alpha-quartz SiO2 (P3221), Cu on Si's site, charge -1, spin 1, about C2 symmetry, nucleus: O with 1 Si at 1.58 Å and 1 Cu at 1.81 Å, 1.81 Å from the atom with the most spin, mean of 2 alike
functional: PBEsol on HSE06 geometries
isotropic part of the ¹⁷O hyperfine tensor: -12.6 MHz
anisotropic part b of the ¹⁷O hyperfine interaction (A∥ = a_iso + 2b): -10.1 MHz
¹⁷O CQ: -3.55 MHz
local spin population from Voronoi analysis: 0.187 electrons